Within PBEsol ΔSCF on r2SCAN+rVV10 geometries, a C atom (in a molecule with no bond to the surface; bonded to H and 2 C; one of 5 alike) of intact adsorbed benzaldehyde on amorphous SiO2 with 4.1 OH groups/nm² (areal coverage of 0.69 per square nanometer) (remark: its lab check passed, but had no case like this; one small patch, and a learned potential made the glass; the surface is metastable, as it has a lower form; at best metastable, as a reacted form is lower) is found to have an EB(C 1s) (adsorbate-free surface E_vac = 0, calibrated to one experimental line) of 290.26 eV.